Computed values

According to PET-MAD-S 1.6 (machine-learned potential), trigonal intermetallic Pt7Au2 (space group P-31m, trigonal) has a lowest optical phonon at the zone centre (negative if imaginary) of 60.31 cm⁻¹. At the DFT-PBEsol level, orthorhombic hafnium zirconium oxide (Hf2ZrO) (space group Pnna, orthorhombic) shows a lowest optical phonon at the zone centre (negative if imaginary) of 72.43 cm⁻¹. At the PET-OMat-S (machine-learned potential) level, monoclinic intermetallic BaAg2Bi2 (space group P2_1/m, monoclinic) shows a lowest optical phonon at the zone centre (negative if imaginary) of 31.03 cm⁻¹. At the SevenNet-l3i5 (machine-learned potential) level, tetragonal intermetallic Sc2ZrZn (space group P4/mmm, tetragonal) shows a lowest optical phonon at the zone centre (negative if imaginary) of 89.56 cm⁻¹. At the DFT-r2SCAN level, Ge4C (space group C2/m) shows a lowest optical phonon at the zone centre (negative if imaginary) of 74.66 cm⁻¹. According to DFT-PBEsol, trigonal intermetallic CoCu2Al3 (space group P3m1, trigonal) has a lowest optical phonon at the zone centre (negative if imaginary) of 69.60 cm⁻¹. According to DFT-PBEsol, cubic magnesium indium nitride (Mg6In2N) (space group Fm-3m, cubic) has a lowest optical phonon at the zone centre (negative if imaginary) of 85.54 cm⁻¹. At the DFT-PBEsol level, monoclinic yttrium molybdenum nitride (YMoN3) (space group P2_1/m, monoclinic) shows a lowest optical phonon at the zone centre (negative if imaginary) of 75.29 cm⁻¹. At the DFT-PBEsol level, BaPd5Ga2 (space group Immm) shows a lowest optical phonon at the zone centre (negative if imaginary) of 70.33 cm⁻¹. According to DFT-PBEsol, orthorhombic iridium palladium germanide (IrPdGe2) (space group Pmn2_1, orthorhombic) has a lowest optical phonon at the zone centre (negative if imaginary) of 78.05 cm⁻¹. According to MACE-MPA-0 (machine-learned potential), tetragonal barium copper phosphide (BaCu2P2) (space group P4/nmm, tetragonal) has a lowest optical phonon at the zone centre (negative if imaginary) of 44.21 cm⁻¹. According to PET-OMAD-S (machine-learned potential), monoclinic intermetallic Ag9Cu (space group C2/m, monoclinic) has a lowest optical phonon at the zone centre (negative if imaginary) of 68.25 cm⁻¹.